Relaxed structures from a DFT study of SiH3N(CH3)2 adsorbed on Si-terminated PtSi(011) (axes b < a < c) precovered with 3.8 PF3 per nm²

They can include metastable forms and reference structures, such as a clean host or a free molecule. Learned potentials proposed many of the starting structures, and made any amorphous part.

A slab (F18P6Pt48Si48), relaxed in rev-vdW-DF2 with the first 48 atoms held:
120
Lattice="13.2958 0 0 -5.9615 11.8844 0 0 0 25" pbc="T T F"
Si 6.135 1.099 6
Si 12.101 1.52 6
Si 1.321 4.07 6
Si 7.286 4.491 6
Si -3.494 7.041 6
Si 2.472 7.462 6
Si 4.988 10.012 6
Si -2.342 10.433 6
Pt 3.877 0.831 6.859
Pt 8.06 2.352 6.859
Pt -0.938 3.802 6.859
Pt 3.245 5.323 6.859
Pt 7.544 6.773 6.859
Pt -1.569 8.294 6.859
Pt 2.729 9.744 6.859
Pt 6.912 11.265 6.859
Pt 10.164 0.376 7.21
Pt 1.167 1.826 7.21
Pt 5.35 3.347 7.21
Pt 9.648 4.797 7.21
Pt 0.535 6.318 7.21
Pt 4.834 7.768 7.21
Pt -4.279 9.289 7.21
Pt 0.019 10.739 7.21
Si 7.906 0.108 8.069
Si 10.422 2.658 8.069
Si 3.091 3.079 8.069
Si 5.607 5.629 8.069
Si -1.723 6.051 8.069
Si 0.793 8.601 8.069
Si 6.758 9.022 8.069
Si -4.021 11.572 8.069
Si 4.608 0.151 9.099
Si 7.124 2.701 9.099
Si -0.206 3.122 9.099
Si 2.31 5.672 9.099
Si 8.275 6.093 9.099
Si -2.505 8.643 9.099
Si 3.461 9.065 9.099
Si 5.977 11.615 9.099
Pt 0.567 0.984 9.958
Pt 4.866 2.433 9.958
Pt 9.049 3.955 9.958
Pt 0.051 5.405 9.958
Pt 4.234 6.926 9.958
Pt 8.533 8.376 9.958
Pt -0.58 9.897 9.958
Pt 3.719 11.347 9.958
Pt 2.142 3.471 10.246
Pt 6.968 0.475 10.299
Pt 11.151 1.96 10.262
Pt 6.362 4.923 10.257
Pt -2.677 6.434 10.253
Pt 1.55 7.887 10.274
Pt 5.818 9.421 10.323
Pt -3.304 10.875 10.288
Si 2.888 1.301 11.046
Si -1.946 4.269 11.028
Si 4.136 4.612 11.133
Si 6.509 7.242 11.064
Si -0.67 7.564 11.112
Si 1.764 10.195 11.093
Si 8.911 1.665 11.256
Si 7.751 10.611 11.277
Si 9.236 7.58 12.241
Si -0.39 1.138 12.298
Si 5.614 1.599 12.263
Si 8.065 4.14 12.305
Si 0.744 4.619 12.275
Si 3.278 7.112 12.304
Si -1.57 10.076 12.251
Si 4.479 10.519 12.25
Pt 1.588 2.412 12.883
Pt 10.033 5.404 12.925
Pt 10.547 0.918 13.006
Pt -1.181 3.328 13.04
Pt 5.737 3.873 13.016
Pt 0.487 11.317 13
Pt 3.669 0.345 13.079
Pt 7.215 6.31 13.136
Pt 0.944 6.848 13.13
Pt 5.257 8.376 13.091
Pt -3.924 9.861 13.075
Pt 3.069 4.852 13.237
Pt -1.752 7.814 13.233
Pt 2.526 9.277 13.192
Pt 7.944 1.979 13.62
Pt 6.797 10.96 13.75
Si 7.519 8.607 13.931
Si 0.229 9.055 13.94
Si 3.711 2.611 14.135
Si 2.777 11.513 14.118
Si -1.099 5.564 14.17
Si 4.981 6.08 14.215
Si 1.597 0.372 14.301
Si 10.063 3.312 14.259
P 7.294 2.185 15.78
P 6.099 11.303 15.858
P 8.034 7.95 16.106
P 2.557 1.745 16.193
P -2.187 4.567 16.192
P -0.103 9.393 16.175
F 5.986 1.458 16.259
F 8.559 6.505 16.338
F 11.633 0.835 16.369
F 7.024 3.607 16.385
F 4.887 10.464 16.406
F -1.51 9.875 16.632
F -1.034 3.686 16.828
F 8.268 1.634 16.885
F -4.219 8.766 16.928
F 0.813 10.417 16.915
F 3.303 0.582 16.985
F 1.172 1.81 17.005
F -1.977 5.934 17.039
F 7.13 10.95 17.004
F 3.175 2.945 17.089
F 6.81 7.956 17.076
F 0.077 8.136 17.078
F 9.948 4.098 17.225

A slab (F18P6Pt48Si48), relaxed in rev-vdW-DF2 with the first 48 atoms held:
120
Lattice="13.2958 0 0 -5.9615 11.8844 0 0 0 25" pbc="T T F"
Si 6.135 1.099 6
Si 12.101 1.52 6
Si 1.321 4.07 6
Si 7.286 4.491 6
Si -3.494 7.041 6
Si 2.472 7.462 6
Si 4.988 10.012 6
Si -2.342 10.433 6
Pt 3.877 0.831 6.859
Pt 8.06 2.352 6.859
Pt -0.938 3.802 6.859
Pt 3.245 5.323 6.859
Pt 7.544 6.773 6.859
Pt -1.569 8.294 6.859
Pt 2.729 9.744 6.859
Pt 6.912 11.265 6.859
Pt 10.164 0.376 7.21
Pt 1.167 1.826 7.21
Pt 5.35 3.347 7.21
Pt 9.648 4.797 7.21
Pt 0.535 6.318 7.21
Pt 4.834 7.768 7.21
Pt -4.279 9.289 7.21
Pt 0.019 10.739 7.21
Si 7.906 0.108 8.069
Si 10.422 2.658 8.069
Si 3.091 3.079 8.069
Si 5.607 5.629 8.069
Si -1.723 6.051 8.069
Si 0.793 8.601 8.069
Si 6.758 9.022 8.069
Si -4.021 11.572 8.069
Si 4.608 0.151 9.099
Si 7.124 2.701 9.099
Si -0.206 3.122 9.099
Si 2.31 5.672 9.099
Si 8.275 6.093 9.099
Si -2.505 8.643 9.099
Si 3.461 9.065 9.099
Si 5.977 11.615 9.099
Pt 0.567 0.984 9.958
Pt 4.866 2.433 9.958
Pt 9.049 3.955 9.958
Pt 0.051 5.405 9.958
Pt 4.234 6.926 9.958
Pt 8.533 8.376 9.958
Pt -0.58 9.897 9.958
Pt 3.719 11.347 9.958
Pt 2.141 3.468 10.242
Pt -2.681 6.443 10.244
Pt 6.965 0.485 10.3
Pt 11.148 1.966 10.264
Pt 6.361 4.919 10.264
Pt 1.541 7.887 10.271
Pt 5.812 9.4 10.301
Pt -3.309 10.875 10.276
Si 2.885 1.296 11.047
Si -1.949 4.276 11.034
Si 4.131 4.601 11.105
Si 6.546 7.24 11.087
Si -0.681 7.567 11.108
Si 1.755 10.204 11.094
Si 8.904 1.672 11.259
Si 7.761 10.565 11.279
Si -1.589 10.095 12.249
Si -0.409 1.147 12.292
Si 5.602 1.62 12.267
Si 8.048 4.153 12.304
Si 0.712 4.634 12.276
Si 3.21 7.15 12.273
Si 9.206 7.626 12.252
Si 4.467 10.532 12.255
Pt 1.569 2.425 12.875
Pt 10.017 5.421 12.891
Pt 10.53 0.937 13.003
Pt 5.253 8.368 13.026
Pt 0.476 11.331 13.003
Pt 3.676 0.371 13.087
Pt -1.2 3.34 13.06
Pt 5.734 3.883 13.052
Pt 0.916 6.861 13.149
Pt -3.917 9.882 13.099
Pt 3.039 4.854 13.22
Pt 7.277 6.354 13.179
Pt -1.768 7.824 13.217
Pt 2.504 9.303 13.203
Pt 7.929 1.984 13.622
Pt 6.772 10.893 13.627
Si 5.003 6.094 13.939
Si 0.202 9.074 13.938
Si 2.78 11.534 14.146
Si 1.565 0.345 14.249
Si 3.659 2.616 14.17
Si -1.144 5.566 14.182
Si 7.626 8.543 14.236
Si 10.028 3.332 14.256
P 7.238 2.18 15.774
P 6.127 11.117 15.791
P 4.581 6.581 16.129
F 5.977 1.363 16.242
P 2.451 1.705 16.176
P 10.892 4.715 16.172
P -0.162 9.377 16.18
F 11.635 0.625 16.348
F 4.943 10.237 16.346
F 6.844 3.58 16.364
F 3.289 7.392 16.459
F -1.588 9.797 16.636
F 8.234 1.723 16.902
F 1.021 1.87 16.885
F 5.65 7.407 16.91
F 0.714 10.431 16.927
F 7.195 10.761 16.891
F 3.086 0.499 17.004
F -1.559 3.675 17.019
F 9.49 4.625 16.972
F -1.994 6.033 17.027
F 3.093 2.846 17.138
F 4.404 5.367 17.088
F 0.078 8.121 17.069

A slab (F18P6Pt48Si48), relaxed in rev-vdW-DF2 with the first 48 atoms held:
120
Lattice="13.2958 0 0 -5.9615 11.8844 0 0 0 25" pbc="T T F"
Si 6.135 1.099 6
Si 12.101 1.52 6
Si 1.321 4.07 6
Si 7.286 4.491 6
Si -3.494 7.041 6
Si 2.472 7.462 6
Si 4.988 10.012 6
Si -2.342 10.433 6
Pt 3.877 0.831 6.859
Pt 8.06 2.352 6.859
Pt -0.938 3.802 6.859
Pt 3.245 5.323 6.859
Pt 7.544 6.773 6.859
Pt -1.569 8.294 6.859
Pt 2.729 9.744 6.859
Pt 6.912 11.265 6.859
Pt 10.164 0.376 7.21
Pt 1.167 1.826 7.21
Pt 5.35 3.347 7.21
Pt 9.648 4.797 7.21
Pt 0.535 6.318 7.21
Pt 4.834 7.768 7.21
Pt -4.279 9.289 7.21
Pt 0.019 10.739 7.21
Si 7.906 0.108 8.069
Si 10.422 2.658 8.069
Si 3.091 3.079 8.069
Si 5.607 5.629 8.069
Si -1.723 6.051 8.069
Si 0.793 8.601 8.069
Si 6.758 9.022 8.069
Si -4.021 11.572 8.069
Si 4.608 0.151 9.099
Si 7.124 2.701 9.099
Si -0.206 3.122 9.099
Si 2.31 5.672 9.099
Si 8.275 6.093 9.099
Si -2.505 8.643 9.099
Si 3.461 9.065 9.099
Si 5.977 11.615 9.099
Pt 0.567 0.984 9.958
Pt 4.866 2.433 9.958
Pt 9.049 3.955 9.958
Pt 0.051 5.405 9.958
Pt 4.234 6.926 9.958
Pt 8.533 8.376 9.958
Pt -0.58 9.897 9.958
Pt 3.719 11.347 9.958
Pt 11.195 1.983 10.242
Pt -3.241 10.892 10.245
Pt 6.963 0.433 10.276
Pt 2.118 3.428 10.271
Pt 6.366 4.958 10.3
Pt -2.696 6.406 10.264
Pt 1.556 7.924 10.301
Pt 5.814 9.361 10.264
Si 8.92 1.674 11.047
Si 7.789 10.574 11.034
Si 2.828 1.298 11.109
Si -1.981 4.27 11.105
Si 4.093 4.658 11.094
Si -0.704 7.612 11.087
Si 6.557 7.223 11.259
Si 1.722 10.189 11.279
Si 5.495 1.62 12.249
Si -0.418 1.229 12.276
Si 7.992 4.248 12.267
Si 0.711 4.59 12.273
Si 3.17 7.229 12.255
Si 9.159 7.571 12.304
Si -1.552 10.163 12.252
Si 4.302 10.548 12.292
Pt 10.52 1.005 12.876
Pt -3.887 9.899 12.891
Pt 5.674 4.02 13.003
Pt 0.883 6.962 13.026
Pt 5.171 8.347 13.003
Pt 7.739 1.966 13.086
Pt 1.481 2.41 13.149
Pt 9.955 5.38 13.052
Pt 6.616 10.824 13.06
Pt 0.387 11.329 13.099
Pt 3.545 0.442 13.218
Pt -1.265 3.408 13.221
Pt 2.951 4.923 13.203
Pt -1.825 7.868 13.179
Pt 7.273 6.492 13.622
Pt 2.459 9.452 13.627
Si 3.78 2.763 13.938
Si -1.037 5.719 13.939
Si 4.822 6.171 14.144
Si 8.662 0.068 14.249
Si 9.752 2.959 14.17
Si -0.024 9.161 14.236
Si -4.713 11.872 14.183
Si 7.537 8.972 14.255
P 7.755 5.961 15.775
P 2.95 8.979 15.792
P -0.415 5.56 16.13
P 9.473 1.474 16.178
P 4.203 2.581 16.183
F 7.588 4.467 16.242
P -4.916 10.365 16.174
F 2.695 7.527 16.348
F 4.399 9.199 16.346
F 9.181 6.236 16.368
F 0.889 4.768 16.461
F 5.216 1.498 16.65
F 10.263 0.272 16.891
F 4.745 3.84 16.929
F 6.897 6.645 16.902
F -0.156 6.886 16.911
F 2.154 9.775 16.891
F 8.107 1.498 17
F -4.383 9.071 16.983
F 7.069 10.666 17.013
F -3.917 11.318 17.029
F 2.968 2.233 17.065
F 10.198 2.563 17.141
F -1.421 4.857 17.088

A slab (F18P6Pt48Si48), relaxed in rev-vdW-DF2 with the first 48 atoms held:
120
Lattice="13.2958 0 0 -5.9615 11.8844 0 0 0 25" pbc="T T F"
Si 6.135 1.099 6
Si 12.101 1.52 6
Si 1.321 4.07 6
Si 7.286 4.491 6
Si -3.494 7.041 6
Si 2.472 7.462 6
Si 4.988 10.012 6
Si -2.342 10.433 6
Pt 3.877 0.831 6.859
Pt 8.06 2.352 6.859
Pt -0.938 3.802 6.859
Pt 3.245 5.323 6.859
Pt 7.544 6.773 6.859
Pt -1.569 8.294 6.859
Pt 2.729 9.744 6.859
Pt 6.912 11.265 6.859
Pt 10.164 0.376 7.21
Pt 1.167 1.826 7.21
Pt 5.35 3.347 7.21
Pt 9.648 4.797 7.21
Pt 0.535 6.318 7.21
Pt 4.834 7.768 7.21
Pt -4.279 9.289 7.21
Pt 0.019 10.739 7.21
Si 7.906 0.108 8.069
Si 10.422 2.658 8.069
Si 3.091 3.079 8.069
Si 5.607 5.629 8.069
Si -1.723 6.051 8.069
Si 0.793 8.601 8.069
Si 6.758 9.022 8.069
Si -4.021 11.572 8.069
Si 4.608 0.151 9.099
Si 7.124 2.701 9.099
Si -0.206 3.122 9.099
Si 2.31 5.672 9.099
Si 8.275 6.093 9.099
Si -2.505 8.643 9.099
Si 3.461 9.065 9.099
Si 5.977 11.615 9.099
Pt 0.567 0.984 9.958
Pt 4.866 2.433 9.958
Pt 9.049 3.955 9.958
Pt 0.051 5.405 9.958
Pt 4.234 6.926 9.958
Pt 8.533 8.376 9.958
Pt -0.58 9.897 9.958
Pt 3.719 11.347 9.958
Pt 2.141 3.468 10.242
Pt -2.681 6.443 10.245
Pt 6.965 0.485 10.3
Pt 11.148 1.966 10.264
Pt 6.361 4.919 10.264
Pt 1.541 7.887 10.271
Pt 5.812 9.4 10.301
Pt -3.309 10.875 10.276
Si 2.885 1.296 11.047
Si -1.949 4.276 11.034
Si 4.131 4.601 11.105
Si 6.546 7.24 11.087
Si -0.681 7.567 11.108
Si 1.755 10.203 11.094
Si 8.904 1.672 11.259
Si 7.761 10.564 11.279
Si -1.589 10.094 12.249
Si -0.409 1.147 12.292
Si 5.602 1.62 12.267
Si 8.048 4.153 12.304
Si 0.712 4.634 12.276
Si 3.21 7.15 12.274
Si 9.206 7.626 12.252
Si 4.467 10.531 12.255
Pt 1.569 2.425 12.876
Pt 10.018 5.421 12.892
Pt 10.53 0.936 13.003
Pt 5.253 8.368 13.026
Pt 0.475 11.331 13.003
Pt 3.675 0.371 13.086
Pt -1.199 3.339 13.059
Pt 5.734 3.883 13.052
Pt 0.916 6.861 13.149
Pt -3.917 9.882 13.1
Pt 3.039 4.854 13.22
Pt 7.277 6.354 13.179
Pt -1.769 7.824 13.217
Pt 2.503 9.303 13.203
Pt 7.93 1.985 13.622
Pt 6.772 10.893 13.627
Si 5.003 6.094 13.939
Si 0.201 9.074 13.938
Si 2.779 11.534 14.145
Si 1.565 0.345 14.249
Si 3.66 2.616 14.17
Si -1.144 5.567 14.182
Si 7.625 8.543 14.236
Si 10.029 3.332 14.256
P 7.239 2.181 15.775
P 6.129 11.119 15.792
P 4.575 6.583 16.127
F 5.977 1.368 16.243
P 2.461 1.697 16.179
P 10.9 4.709 16.175
P -0.165 9.368 16.181
F 11.641 0.629 16.346
F 4.945 10.243 16.349
F 6.85 3.583 16.366
F 3.282 7.395 16.453
F -1.596 9.767 16.641
F 8.234 1.721 16.902
F 1.035 1.856 16.899
F 5.642 7.409 16.91
F 0.698 10.43 16.932
F 7.198 10.763 16.891
F 3.101 0.486 16.995
F -1.533 3.673 17.01
F 9.509 4.599 16.989
F -1.992 6.03 17.029
F 3.11 2.832 17.143
F 4.393 5.37 17.087
F 0.091 8.112 17.066

A slab (C2F18H9NP6Pt48Si49), relaxed in rev-vdW-DF2 with the first 48 atoms held:
133
Lattice="13.2958 0 0 -5.9615 11.8844 0 0 0 27.5" pbc="T T F"
Si 6.135 1.099 6
Si 12.101 1.52 6
Si 1.321 4.07 6
Si 7.286 4.491 6
Si -3.494 7.041 6
Si 2.472 7.462 6
Si 4.988 10.012 6
Si -2.342 10.433 6
Pt 3.877 0.831 6.859
Pt 8.06 2.352 6.859
Pt -0.938 3.802 6.859
Pt 3.245 5.323 6.859
Pt 7.544 6.773 6.859
Pt -1.569 8.294 6.859
Pt 2.729 9.744 6.859
Pt 6.912 11.265 6.859
Pt 10.164 0.376 7.21
Pt 1.167 1.826 7.21
Pt 5.35 3.347 7.21
Pt 9.648 4.797 7.21
Pt 0.535 6.318 7.21
Pt 4.834 7.768 7.21
Pt -4.279 9.289 7.21
Pt 0.019 10.739 7.21
Si 7.906 0.108 8.069
Si 10.422 2.658 8.069
Si 3.091 3.079 8.069
Si 5.607 5.629 8.069
Si -1.723 6.051 8.069
Si 0.793 8.601 8.069
Si 6.758 9.022 8.069
Si -4.021 11.572 8.069
Si 4.608 0.151 9.099
Si 7.124 2.701 9.099
Si -0.206 3.122 9.099
Si 2.31 5.672 9.099
Si 8.275 6.093 9.099
Si -2.505 8.643 9.099
Si 3.461 9.065 9.099
Si 5.977 11.615 9.099
Pt 0.567 0.984 9.958
Pt 4.866 2.433 9.958
Pt 9.049 3.955 9.958
Pt 0.051 5.405 9.958
Pt 4.234 6.926 9.958
Pt 8.533 8.376 9.958
Pt -0.58 9.897 9.958
Pt 3.719 11.347 9.958
Pt 6.957 0.443 10.288
Pt 11.203 1.988 10.271
Pt 2.113 3.442 10.268
Pt 6.356 4.956 10.29
Pt -2.679 6.385 10.268
Pt 1.578 7.936 10.314
Pt 5.805 9.363 10.254
Pt -3.258 10.901 10.258
Si 8.922 1.693 11.028
Si -0.686 7.582 11.036
Si 7.77 10.582 11.035
Si 2.814 1.32 11.119
Si 4.083 4.654 11.094
Si -1.943 4.251 11.248
Si 6.543 7.224 11.243
Si 1.756 10.204 11.261
Si 3.156 7.226 12.239
Si -1.634 10.208 12.223
Si -0.472 1.284 12.262
Si 5.411 1.657 12.264
Si 7.941 4.256 12.257
Si 0.628 4.649 12.324
Si 9.107 7.574 12.283
Si 4.287 10.576 12.287
Pt 10.482 1.052 12.899
Pt -3.938 9.912 12.917
Pt 7.67 1.946 13.033
Pt 5.625 4.034 13.012
Pt 9.932 5.361 13.017
Pt 5.153 8.366 12.982
Pt 6.576 10.87 13.05
Pt 1.453 2.452 13.098
Pt 0.876 6.989 13.072
Pt -1.887 7.845 13.064
Pt 0.341 11.332 13.079
Pt 3.499 0.482 13.248
Pt 2.917 4.929 13.194
Pt -1.263 3.501 13.56
Pt 7.256 6.505 13.621
Pt 2.493 9.487 13.7
Si 0.052 9.102 13.905
Si 3.737 2.806 14.089
Si 4.798 6.189 14.103
Si 8.627 0.069 14.213
Si 9.605 2.989 14.164
Si 7.466 8.991 14.228
Si -4.751 11.879 14.187
Si -1.059 5.956 14.31
P -0.697 3.246 15.743
H 5.586 1.187 15.764
H 6.209 2.86 15.769
P 7.831 6.08 15.759
P 3.08 8.992 15.818
N 4.091 2.683 16.017
H 3.329 0.711 16.131
P -0.734 9.193 16.102
P 9.186 1.373 16.201
C 5.49 2.176 16.233
P -5.212 10.395 16.198
F 0.685 3.815 16.261
F 7.79 4.596 16.296
F 9.244 6.483 16.308
F -0.581 1.813 16.391
F 2.77 7.554 16.389
F -2.264 9.04 16.352
F 4.545 9.145 16.352
H 2.123 1.978 16.493
C 3.165 1.674 16.629
H 2.675 4.93 16.633
H 5.139 5.056 16.665
F 10.276 0.394 16.835
F -1.601 3.915 16.842
F -0.49 10.557 16.832
F 6.685 10.838 16.796
F 6.946 6.723 16.895
F 7.861 0.9 17.005
Si 3.939 4.258 16.976
F 2.349 9.813 16.956
F -0.179 8.196 17.172
F 8.333 9.113 17.161
F -4.294 11.295 17.212
H 5.683 2.087 17.313
F 9.452 2.528 17.314
H 3.387 1.569 17.7
H 3.971 3.779 18.387

A slab (C2F18H9NP6Pt48Si49), relaxed in rev-vdW-DF2 with the first 48 atoms held:
133
Lattice="13.2958 0 0 -5.9615 11.8844 0 0 0 27.5" pbc="T T F"
Si 6.135 1.099 6
Si 12.101 1.52 6
Si 1.321 4.07 6
Si 7.286 4.491 6
Si -3.494 7.041 6
Si 2.472 7.462 6
Si 4.988 10.012 6
Si -2.342 10.433 6
Pt 3.877 0.831 6.859
Pt 8.06 2.352 6.859
Pt -0.938 3.802 6.859
Pt 3.245 5.323 6.859
Pt 7.544 6.773 6.859
Pt -1.569 8.294 6.859
Pt 2.729 9.744 6.859
Pt 6.912 11.265 6.859
Pt 10.164 0.376 7.21
Pt 1.167 1.826 7.21
Pt 5.35 3.347 7.21
Pt 9.648 4.797 7.21
Pt 0.535 6.318 7.21
Pt 4.834 7.768 7.21
Pt -4.279 9.289 7.21
Pt 0.019 10.739 7.21
Si 7.906 0.108 8.069
Si 10.422 2.658 8.069
Si 3.091 3.079 8.069
Si 5.607 5.629 8.069
Si -1.723 6.051 8.069
Si 0.793 8.601 8.069
Si 6.758 9.022 8.069
Si -4.021 11.572 8.069
Si 4.608 0.151 9.099
Si 7.124 2.701 9.099
Si -0.206 3.122 9.099
Si 2.31 5.672 9.099
Si 8.275 6.093 9.099
Si -2.505 8.643 9.099
Si 3.461 9.065 9.099
Si 5.977 11.615 9.099
Pt 0.567 0.984 9.958
Pt 4.866 2.433 9.958
Pt 9.049 3.955 9.958
Pt 0.051 5.405 9.958
Pt 4.234 6.926 9.958
Pt 8.533 8.376 9.958
Pt -0.58 9.897 9.958
Pt 3.719 11.347 9.958
Pt 11.189 1.973 10.233
Pt 6.958 0.434 10.294
Pt 2.119 3.434 10.288
Pt 6.363 4.956 10.295
Pt -2.701 6.406 10.277
Pt 1.563 7.926 10.341
Pt 5.805 9.365 10.259
Pt -3.245 10.894 10.28
Si 8.919 1.676 11.042
Si -0.703 7.603 11.036
Si 7.79 10.566 11.017
Si 2.827 1.312 11.129
Si -1.979 4.266 11.076
Si 4.098 4.649 11.106
Si 6.547 7.226 11.243
Si 1.767 10.199 11.277
Si 3.176 7.211 12.241
Si -1.604 10.188 12.247
Si -0.392 1.237 12.271
Si 5.462 1.655 12.264
Si 7.968 4.265 12.268
Si 0.719 4.585 12.285
Si 9.143 7.586 12.299
Si 4.286 10.565 12.28
Pt 10.528 1.014 12.877
Pt 5.651 4.022 13.026
Pt 5.158 8.365 12.998
Pt -3.911 9.921 12.966
Pt 6.595 10.834 13.019
Pt 7.719 1.965 13.075
Pt 9.95 5.378 13.085
Pt 0.915 6.949 13.102
Pt -1.834 7.845 13.124
Pt 0.371 11.325 13.089
Pt 1.5 2.406 13.233
Pt -1.253 3.396 13.164
Pt 2.952 4.901 13.223
Pt 3.554 0.479 13.255
Pt 7.261 6.5 13.607
Pt 2.521 9.501 13.737
Si 0.106 9.096 13.937
Si -1.038 5.705 13.954
Si 3.8 2.785 14.118
Si 9.738 2.996 14.107
Si 4.803 6.209 14.119
Si 1.216 0.015 14.163
Si 7.503 8.987 14.248
Si 8.691 0.119 14.268
H 5.515 1.042 15.812
H 6.282 2.651 15.814
P 7.765 6.073 15.768
P 3.194 9.138 15.844
P 9.529 1.562 16.134
N 4.166 2.683 16.051
P -0.508 5.072 16.122
H 4.964 4.65 16.233
P -0.595 9.112 16.168
P 7.996 10.476 16.196
C 5.502 2.035 16.28
F 7.823 4.583 16.291
F 4.656 9.46 16.293
H 3.109 0.31 16.443
F 9.107 6.594 16.399
F -0.562 3.568 16.538
H 3.212 4.537 16.529
F 3.048 7.713 16.506
F -1.965 8.444 16.471
H 1.591 2.308 16.587
F 10.631 0.551 16.707
C 4.176 4.038 16.689
F 0.907 5.446 16.696
F -3.877 10.103 16.824
Si 2.885 1.683 16.923
F 6.777 6.621 16.873
F 2.448 9.968 16.972
F -0.737 10.461 16.953
F 8.276 1.282 17.116
F 10.055 2.765 17.114
F -5.572 11.796 17.127
F -1.416 5.676 17.25
F 0.278 8.293 17.187
F 7.134 9.583 17.234
H 5.691 1.951 17.361
H 4.379 3.931 17.766
H 3.24 1.838 18.362

A slab (C2F18H9NP6Pt48Si49), relaxed in rev-vdW-DF2 with the first 48 atoms held:
133
Lattice="13.2958 0 0 -5.9615 11.8844 0 0 0 27.5" pbc="T T F"
Si 6.135 1.099 6
Si 12.101 1.52 6
Si 1.321 4.07 6
Si 7.286 4.491 6
Si -3.494 7.041 6
Si 2.472 7.462 6
Si 4.988 10.012 6
Si -2.342 10.433 6
Pt 3.877 0.831 6.859
Pt 8.06 2.352 6.859
Pt -0.938 3.802 6.859
Pt 3.245 5.323 6.859
Pt 7.544 6.773 6.859
Pt -1.569 8.294 6.859
Pt 2.729 9.744 6.859
Pt 6.912 11.265 6.859
Pt 10.164 0.376 7.21
Pt 1.167 1.826 7.21
Pt 5.35 3.347 7.21
Pt 9.648 4.797 7.21
Pt 0.535 6.318 7.21
Pt 4.834 7.768 7.21
Pt -4.279 9.289 7.21
Pt 0.019 10.739 7.21
Si 7.906 0.108 8.069
Si 10.422 2.658 8.069
Si 3.091 3.079 8.069
Si 5.607 5.629 8.069
Si -1.723 6.051 8.069
Si 0.793 8.601 8.069
Si 6.758 9.022 8.069
Si -4.021 11.572 8.069
Si 4.608 0.151 9.099
Si 7.124 2.701 9.099
Si -0.206 3.122 9.099
Si 2.31 5.672 9.099
Si 8.275 6.093 9.099
Si -2.505 8.643 9.099
Si 3.461 9.065 9.099
Si 5.977 11.615 9.099
Pt 0.567 0.984 9.958
Pt 4.866 2.433 9.958
Pt 9.049 3.955 9.958
Pt 0.051 5.405 9.958
Pt 4.234 6.926 9.958
Pt 8.533 8.376 9.958
Pt -0.58 9.897 9.958
Pt 3.719 11.347 9.958
Pt 11.189 1.974 10.242
Pt 6.96 0.435 10.293
Pt 2.119 3.436 10.282
Pt 6.367 4.956 10.289
Pt -2.699 6.406 10.271
Pt 1.558 7.927 10.349
Pt 5.808 9.365 10.258
Pt -3.244 10.89 10.262
Si 7.789 10.569 11.018
Si 2.829 1.309 11.107
Si 8.921 1.676 11.052
Si -1.979 4.268 11.086
Si 4.097 4.653 11.104
Si -0.709 7.603 11.053
Si 6.546 7.224 11.245
Si 1.774 10.197 11.281
Si 3.172 7.2 12.243
Si -1.604 10.172 12.246
Si -0.409 1.251 12.273
Si 5.471 1.636 12.254
Si 7.98 4.253 12.272
Si 0.714 4.575 12.289
Si 9.136 7.588 12.301
Si 4.281 10.561 12.291
Pt 10.513 1.008 12.897
Pt -3.924 9.915 12.938
Pt 5.663 4.009 12.992
Pt 5.148 8.361 12.99
Pt 6.593 10.845 13.023
Pt 7.721 1.95 13.088
Pt 9.94 5.395 13.072
Pt 0.907 6.924 13.092
Pt 0.383 11.311 13.073
Pt 3.541 0.463 13.219
Pt 1.504 2.412 13.198
Pt -1.276 3.401 13.187
Pt 2.965 4.892 13.23
Pt -1.841 7.845 13.16
Pt 7.253 6.511 13.615
Pt 2.528 9.484 13.775
Si 0.114 9.084 13.934
Si -1.052 5.705 13.965
Si 3.816 2.761 14.078
Si 9.73 2.99 14.146
Si 4.812 6.191 14.13
Si 1.219 0.033 14.154
Si 8.677 0.089 14.281
Si 7.484 9.018 14.262
H 5.544 1.027 15.832
P 7.854 6.19 15.765
H 6.147 3.382 15.923
P 3.142 8.962 15.874
N 4.162 2.633 16.015
P -0.757 9.484 16.035
H 3.841 0.528 16.11
F -2.273 9.838 16.144
P 9.387 1.555 16.191
P -0.767 5.207 16.2
P -5.288 10.578 16.2
H 4.896 4.625 16.272
F 8.147 4.751 16.345
F 9.137 6.915 16.309
C 4.619 1.253 16.379
H 1.567 2.105 16.443
F 2.871 7.499 16.4
F 4.611 9.137 16.391
C 5.22 3.592 16.47
F -0.487 3.717 16.59
H 2.37 4.456 16.648
F 6.627 11.204 16.674
F 7.958 1.775 16.894
Si 2.613 3.025 16.927
F 6.838 6.642 16.887
F 0.393 5.894 17
F 2.407 9.72 17.049
F -0.168 10.61 16.958
F 9.932 0.338 17.1
F -0.711 8.292 17.057
F 10.163 2.624 17.15
F -1.967 5.495 17.157
F -4.304 11.482 17.15
F 8.054 9.392 17.307
H 4.811 1.212 17.462
H 5.391 3.455 17.549
H 2.977 2.787 18.353
